Calculated properties

Crystal  System  Theory  Remark  ¹⁷O QCC (C_Q) [MHz]  Asymmetry parameter of the nuclear quadrupole interaction
amorphous 3:2:1 indium-gallium-zinc oxide  O atom (bonded to 3 In and 1 Ga; 1.80 Å from the defect) at interstitial H (charge +1; as a hydroxyl; nearest metals Ga at 2.5 Å, In at 2.6 Å, In at 2.7 Å, In at 2.8 Å and In at 2.8 Å)  DFT (r2SCAN)  such values missed their lab check; a learned potential made the glass  3.23  0.71